Computed values

Formula; Space group; Case; Functional; Remark; Result
V_Si on the Si/Ti-terminated (001) surface of FeB-type TiSi; -; lowest-energy termination, no surface reconstruction; DFT (PBEsol); "the same calculation in r2SCAN missed its lab check on pure metals' adatoms; this ideal face wouldn't be stable in equilibrium"; "Em∥, migration barrier in the [010] direction 2.29 eV; activation energy for diffusion along [010] (formation + migration), stoichiometric crystal at 300 °C 3.75 eV; hopping barrier across [010] 2.71 eV; sum of formation and migration energies for diffusion across [010], stoichiometric composition at 300 °C 4.17 eV"
amorphous In-Zn oxide (In:Zn = 1:3); -; "O atom (bonded to 2 In and 2 Zn; 3.65 Å from the defect) at interstitial H (charge -1; as a hydroxyl; nearest metals Zn at 2.6 Å, In at 2.7 Å, In at 2.8 Å, Zn at 2.9 Å and Zn at 2.9 Å)"; DFT (r2SCAN); "such values missed their lab check; a learned potential made the glass; it may ionize in a larger cell; metals trap two of the electrons, and in HSE06 such forms are almost never as stable as charge +1"; "electric quadrupole coupling constant C_Q of the O-17 nucleus 3.96 MHz; asymmetry parameter of the nuclear quadrupole interaction 0.57"
MoSi2; I4/mmm; slip by 1/2[1-11] on (110), between atomic planes 2.26 Å apart; PBEsol on r2SCAN geometries; not checked against measurements; γ_usf with in-plane atomic positions held fixed and relaxation along the plane normal 2384 mJ/m²
the gas-phase dissociation Ir(SiH3) → Ir + SiH3; -; -; ωB97M-V//ωB97X-D3(BJ); not checked against measurements; bond dissociation energy at 0 K 3.03 eV
TaN; #187; Ni diffusion via vacancies, substitutional on the Ta site, paired with a Ta vacancy, chemical potentials limited by the elemental phases or spontaneous vacancy formation, competing compounds neglected; optB86b-vdW on r2SCAN geometries; "the same calculation in r2SCAN missed its lab check; a lower path may be missing; diffusion in real samples may be far faster"; "activation energy for diffusion including vacancy formation in the tantalum-rich limit 6.17 eV; activation energy for diffusion including vacancy formation in the nitrogen-rich limit 3.50 eV"
β-Si3N4(0001) with NH2 and NH coverages of 6.0 and 6.0 nm⁻²; -; etch step (*N)2(*NH)Si(CH3) + HF(g) + H2O(g) → (*N)2(*NH)SiF + CH4(g) + H2O(g) (HF replacing CH3, with H2O as the proton's relay), cell area 1.50 nm²; RPBE//r2SCAN+rVV10; not checked against measurements; "combined adsorption energy E_ads of both molecules in the pre-reaction complex (negative if favourable) -0.62 eV; overall reaction energy (isolated reactants to isolated products) -1.93 eV; energy change on forming the adsorbed products from the separated reactants -1.80 eV; ΔE_des for removal of both gas-phase products -0.13 eV"
single Fe atom on unsupported 1H-phase WSe2 monolayer with one W atom removed; -; -; rev-vdW-DF2 on r2SCAN+rVV10 geometries; the same calculation in r2SCAN+rVV10 missed its lab check; "binding energy at the most stable site, relative to the free atom (positive = bound) 7.56 eV; ΔE at the most stable site, relative to an adatom on the defect-free sheet -6.03 eV"
gas-phase reaction AlHMe2 + HF → AlHMeF + CH4; -; -; r2SCAN-D4//PBE0-D3(BJ); "not checked against measurements; the reactants first form a complex; the barrier from the reactants' complex may be much higher"; ΔH^‡ at 298 K for one step, referenced to isolated reactants -40.6 kJ/mol
free-standing 2H-MoTe2 monolayer with I at the Te site; -; -; rev-vdW-DF2; -; ground-state charge for electron chemical potential at midgap 1 e
interstitial H in amorphous In-Zn oxide (In:Zn = 5:1); -; 174-atom sample no. 2; HSE06 + transition-state theory with r2SCAN prefactors; "a learned potential made the glass; the activation energy is too high, to judge by measurements"; "Arrhenius Ea of defect diffusivity D, charge +1, 100–400 °C 1.05 eV; log D0 (base 10, D0 in cm²/s) from the Arrhenius relation D = D0 exp(-Ea/kT), q = +1, 100 to 400 °C -1.4"
TiCl4 on the bare GaSb(110) surface; -; associative (non-dissociative) adsorption at 0.63 nm⁻²; r2SCAN+rVV10; -; "net QTAIM charge of the adsorbate -0.31 e; adsorbate-induced shift of the vacuum level 0.23 eV"
MeSO3H adsorbed on hydroxylated monoclinic HfO2(-111), with 2.3 terminal OH and 2.3 bridging OH per nm²; -; coverage 0.76 per nm², reacted: split into CH3SO3 (on Hf) and H (on O), 1 O-H bond opened; RPBE-D3//r2SCAN+rVV10; "not checked against measurements; other products may be lower"; ΔE_ads, reactive, from the gas phase (exothermic < 0) -2.00 eV
gaseous Co(NH2NH)(tmeda)Cl; -; tmeda: tetramethylethylenediamine; r2SCAN-D4//ωB97X-D3(BJ); -; energy of the doublet relative to the quartet 11.9 kJ/mol
interstitial H in amorphous In-Ga-Zn oxide (In:Ga:Zn = 1:4:1); -; 174-atom sample no. 4; HSE06 (relaxed in HSE06); "a learned potential made the glass; not checked against measurements; the RPA puts such levels lower in energy"; "level depth EC − ε(+1/-1) with each charge at its own most stable site (charge -1 limited to the hydride form) -0.79 eV; depth of the thermodynamic transition level ε(+1/-1) below the CBM, using the most stable site for each charge -0.31 eV"
anatase TiO2; #141; substitutional Ge on the Ti site (GeTi), charge +1, spin 1/2, about Cs symmetry, nucleus: Ti with 6 O at 1.87 to 2.30 Å, 2.3 Å from the atom with the most spin; hybrid DFT (HSE06); -; "⁴⁷Ti Fermi contact term a_iso 1.55 MHz; dipolar hyperfine constant T for ⁴⁷Ti (A∥ = a_iso + 2T) 0.03 MHz; quadrupole coupling constant eQV_zz/h for titanium-47 27.6 MHz; nuclear quadrupole coupling asymmetry η 0.31; Voronoi atomic spin population ρ -0.009 electrons; site-projected net spin of s character (PAW sphere) -0.001 electrons"
reaction Me-amd* → CH3NC(CH3)NCH2* + H* on Ru(0001); -; Me-amd: N,N'-dimethylacetamidinate; harmonic transition-state theory on rev-vdW-DF2; this method missed its lab check on barriers; "log₁₀ of the forward rate constant kf (s⁻¹) at 200 °C 10.0; log₁₀ of the forward rate constant kf (s⁻¹) at 300 °C 10.6; log₁₀ of the forward rate constant kf (s⁻¹) at 400 °C 11.1; log10 of the backward rate constant in site⁻¹ s⁻¹ at 300 °C and unit coverages 5.9"
the gas-phase oxidative addition Co(CO)3 + HCl → CoHCl(CO)3; -; -; ωB97X-D3(BJ); the path may end in a higher isomer of the product; Hirshfeld (stockholder) charge of cobalt in the product 0.02 e
amorphous SiO2 surface with an OH density of 4.1 nm⁻²; -; "reaction Ru(acac)2(CO)2 → Ru(acac)2(CO)* + CO (Ru(acac)2(CO)2 = bis(acetylacetonato)dicarbonylruthenium) at a full inhibitor layer of (dimethylamino)trimethylsilane (bound by SiMe3(NMe2) + H* → SiC3H9* + C2H7N; 2.8 per nm²), surface cell area 1.45 nm²"; HSE06-D3(BJ)//r2SCAN+rVV10; "not checked against measurements; a higher saddle may lie on the way; from a constrained structure, not a true saddle; one patch of a glass that a learned potential made; the slab has a lower form"; "transition-state level, with the zero of energy at the separated reactants 2.22 eV; reaction barrier from the adsorbed state 3.11 eV; transition-state destabilization by the inhibitor (positive if raised), inhibited minus uninhibited surface at their respective best sites 1.68 eV"
glassy In2O3; -; "O atom (bonded to 4 In; 3.01 Å from the defect) at an O vacancy holding two H (charge +2; as one H on metal and a hydroxyl; the missing O was bonded to 4 In; nearest metals In at 2.0 Å, In at 2.1 Å, In at 2.7 Å, In at 2.8 Å and In at 3.8 Å)"; DFT (r2SCAN); "such values missed their lab check; a learned potential made the glass"; "electric quadrupole coupling constant C_Q of the O-17 nucleus 1.97 MHz; asymmetry parameter of the nuclear quadrupole interaction 0.58"
amorphous In-Ga-Zn oxide (In:Ga:Zn = 2:3:1); -; "Ga atom (neighbours O at 1.84, 1.87 and 1.94 Å; H at 1.61 Å; nearest metal Ga at 2.96 Å; 1.61 Å from the defect) at an O vacancy holding one H (charge +1; as H on metal; the missing O was bonded to 1 In and 2 Ga; nearest metals Ga at 1.7 Å, In at 2.0 Å, Ga at 2.8 Å, Ga at 2.9 Å and Ga at 3.3 Å)"; HSE06 ΔSCF on r2SCAN geometries; "not checked against measurements; a learned potential made the glass; without the cell's charged background, about 0.2 eV higher per unit of positive charge"; Ga 2p XPS binding energy shift vs. the mean over Ga atoms in the defect-free film 0.17 eV
clean Si(100)-p(2×2) surface with asymmetric dimers; -; "C atom (in CH3; bonded to 3 H, and to Si of the surface) of reacted Pt(MeCp)Me3 (split into C8H13Pt (on Si) and CH3 (on Si)), coverage 0.85 × 10¹⁴ cm⁻²"; r2SCAN ΔSCF on r2SCAN+rVV10 geometries; "not checked against measurements; other products may be lower"; "core-level C 1s binding-energy shift (relative to C bonded to 3 H and Pt in gaseous Pt(MeCp)Me3) -0.22 eV; initial-state part of the C 1s shift (relative to C bonded to 3 H and Pt in gaseous Pt(MeCp)Me3) 1.11 eV; final-state (screening) part of the C 1s shift (relative to C bonded to 3 H and Pt in gaseous Pt(MeCp)Me3) -1.33 eV"
amorphous In-Ga mixed oxide with a molar In-to-Ga ratio of 3:1; -; "O atom (bonded to 4 In; 2.49 Å from the defect) at interstitial H (charge -1; as H on metal; nearest metals In at 1.8 Å, In at 1.9 Å, Ga at 3.1 Å, In at 3.2 Å and In at 3.4 Å)"; DFT (r2SCAN); "such values missed their lab check; a learned potential made the glass; usually not the lowest form at this charge; includes a lasting rearrangement of the glass"; "electric quadrupole coupling constant C_Q of the O-17 nucleus -2.98 MHz; asymmetry parameter of the nuclear quadrupole interaction 0.31"
zinc-blende AlAs; F-43m; interstitial Zn, charge +2, no free-carrier scattering; r2SCAN + T-matrix and Boltzmann transport; "this method missed its lab check on dopants that give free carriers; the defect's scattering is probably a little low"; "defect concentration nd that lowers κL by 10% at 300 K 3.5e+18 cm⁻³; defect concentration nd that lowers κL by 50% at 300 K 4.8e+19 cm⁻³"
gaseous WF3(NH2); -; name: amidotrifluorotungsten; ωB97X-D3(BJ); -; "shortest centre–ligand W–F bond distance 1.837 Å; longest centre–ligand distance r_max(W–F) 1.866 Å; W–N distance 1.927 Å; min ∠F-W-F 93 deg; largest ∠F–W–F 175 deg; smallest F–W–N bond angle 87 deg"
gaseous WH3Cp; -; -; PW6B95-D3(BJ)//ωB97X-D3(BJ); "a ground state's spin is unsure; strong spin-orbit coupling is left out"; singlet–triplet gap (ES − ET) -13.3 kJ/mol
decomposition of surface-bound W(C2H5)F2 to surface-bound W(C2H5)F and fluorine adatom on W(110); -; -; harmonic transition-state theory on RPBE//rev-vdW-DF2; -; "log₁₀ of the forward rate constant kf (s⁻¹) at 200 °C 10.8; log₁₀ of the forward rate constant kf (s⁻¹) at 300 °C 11.3; log₁₀ of the forward rate constant kf (s⁻¹) at 400 °C 11.6; log10 of the backward rate constant in site⁻¹ s⁻¹ at 300 °C and unit coverages 9.7"
Ge-doped m-ZrO2 (P21/c, 6.25% of cation sites) with layer-by-layer dopant filling of adjacent cation planes normal to the polar phase's c axis; -; supercell of Zr30Ge2O64, σij = 0 for all components; DFT (PBEsol); -; "average clamped static dielectric constant 20.6; smallest principal value of εr^S (static) 17.3; intermediate principal static dielectric constant (strain-clamped) 20.9; highest principal static k value at fixed strain 23.4"
Si2N2O; #36; vacant N site (VN), charge 0, spin 1/2, about C1 symmetry, nucleus: N with 3 Si at 1.71 to 1.73 Å, 1.72 Å from the atom with the most spin; hybrid DFT (HSE06); "a lower, rearranged state exists; the state is in doubt"; PAW-sphere p spin population of the atom 0.020 electrons
hydroxylated α-Al2O3(0001) with 15.3 bridging OH/nm²; -; "reaction O-AlMeCl* + H2O → O-AlCl(OH)* + CH4 (co-reactant's ligand exchange; following O-H* + AlMe2Cl → O-AlMeCl* + CH4; the grafted Al is bonded to one O and two OH of the surface), 1.37 nm² supercell"; transition-state theory on ωB97M-V//r2SCAN+rVV10; r2SCAN+rVV10 missed its lab check on barriers; "base-10 logarithm of the rate constant (s⁻¹) at 300 °C, with the adsorbed state as the initial state 6.2; base-10 logarithm of the rate constant (s⁻¹) at 400 °C, with the adsorbed state as the initial state 7.0"
neutral H loss channel in DEA to gaseous NH2Br leaving NHBr⁻ as a loosely bound complex; -; -; ωB97M-V//ωB97X-D3(BJ); not checked against measurements; minimum energy thermochemically required for the reaction at 0 K 2.36 eV
H_i point defect near the interface of a-HfO2 on a-InGaZnO4; -; distance to interface 1 = 1.0 Å, in a-InGaZnO4, CN(O) = 1 at q = +1, CN(In) = 1 and CN(Zn) = 1 at q = -1; hybrid DFT (HSE06); "one site in one model; one charge is only metastable; the glass itself may hold the carrier; this method missed its lab check; includes rebonding"; mass-weighted structural difference between the equilibrium geometries in charge states +1 and -1 13.5 amu^½ Å
non-crystalline In–Ga–Zn oxide with [In]:[Ga]:[Zn] = 3:1:2; -; "In atom (bonded to 6 O; 3.82 Å from the defect) at interstitial H (charge -1; as H on metal; nearest metals Ga at 1.8 Å, In at 1.8 Å, Zn at 2.9 Å, In at 3.0 Å and In at 3.3 Å)"; HSE06 on r2SCAN geometries; "such values missed their lab check, which had only other elements; a learned potential made the glass; usually not the lowest form at this charge"; ¹¹⁵In C_Q 191 MHz